r2SCAN predicts that the zirconium cobalt arsenide ZrCoAs (space group R3m, No. 160) has a ρ_calc of 7.92 g cm⁻³, a signed distance to the hull of all other phases (positive above) of 87 meV/atom, an E_coh per atom of 5.23 eV per atom and a DOS at EF of 0.03 per eV per atom.
r2SCAN+D4 predicts that Bi₂ONI (space group Cccm, No. 66) has a formation energy from the elements of -0.54 eV per atom.
r2SCAN predicts that the tungsten iron silicide WFeSi (space group Cmcm, No. 63) has a spontaneous volume magnetostriction ωs relative to the non-magnetic state of 1.86 % and a ΣM of 1.11 %.
r2SCAN+rVV10 predicts that Nb₂SeI₆ (space group P1̄, No. 2) has a calculated E_gap of 0.49 eV.